rev-vdW-DF2//r2SCAN+rVV10 run on Si(100)-(2×1):F with one F per dimer atom, etch step (*Si)SnF3 → *SiF + SnF2(g) (SnF2 leaving; once the site has reacted with 2 F2; Sn in place of the reacting Si atom), 1.18 nm² surface cell (remark: r2SCAN+rVV10 missed its lab check on barriers; may include the relief of strain in an etched pit) finished: reverse barrier (from an intermediate) = 1.46 eV
RPBE//r2SCAN+rVV10 run on Ge(100)-(2×1):Br with one Br per dimer atom, etch step (*Ge)GeBr3 → *GeBr + GeBr2(g) (GeBr2 leaving; once the site has reacted with 2 Br2), 1.28 nm² surface cell (remark: r2SCAN+rVV10 missed its lab check on barriers; a state is metallic, and so sensitive to the k-mesh; includes the strain of a crowded layer; may include the relief of strain in an etched pit; other bonds change too; the group first parts from its back bond; the path was followed in a higher electronic state) finished: reverse barrier (from an intermediate) = 2.21 eV
HSE06-D3(BJ)//r2SCAN+rVV10 with a CCSD(T) cluster correction run on (2×1)-reconstructed Si0.5Ge0.5(100) surface with each dimer atom terminated by one hydrogen atom, etch step (*Si)Ge(OH)3 + H2O(g) + H2O(g) → *SiH + Ge(OH)4(g) + H2O(g) (H2O breaking the last Ge-Si back bond, with a second H2O as the proton's relay; once the site has reacted with 2 H2O), reaction site: Ge, initial bonds to O: 1.78, 1.79 and 1.80 Å, to Si: 2.40 Å, bond broken: 2.40 Å, cell area: 1.22 nm² (remark: r2SCAN+rVV10 missed its lab check on barriers; may include the relief of strain in an etched pit; one random arrangement of the alloy; the relay never takes the proton) finished: reverse barrier (from the adsorbed products) = 2.23 eV
ωB97M-V//r2SCAN+rVV10 run on hydroxylated α-cristobalite SiO2(101) with 4.9 single silanols per nm², reaction O-Sb(NMe2)2* + H2O → O-Sb(NMe2)(OH)* + HNMe2 (co-reactant's ligand exchange; following O-H* + Sb(NMe2)3 → O-Sb(NMe2)2* + HNMe2; the grafted Sb is bonded to one O of the surface), 1.63 nm² surface cell (remark: r2SCAN+rVV10 missed its lab check on barriers; a higher saddle may lie on the way; other bonds change too; the saddle covers only a later part of the step; the saddle covers only part of the step) finished: reverse barrier (from the adsorbed products) = 0.48 eV